First-principles data

Within PBEsol on rescaled r2SCAN geometries, a freestanding (111) thin film (t = 0.67 nm) of Ir [Fm-3m] (3-atomic-layer slab, ordered H adsorption on the top side at a coverage of 7.8 × 10¹⁴ atoms/cm², conduction along [1-21] at 300 K) (remark: not checked against measurements) is found to have a ballistic conductance per width of 13.6 G₀/nm, a ballistic conductance per cross-sectional area of 1.59 ×10¹⁵ S/m², a ratio to the bulk's ballistic conductance per area of 0.784, a ratio to the bulk's conductivity (at the same constant relaxation time) of 0.634 and a ratio to the clean film's ballistic conductance (along the same crystal direction) of 0.763.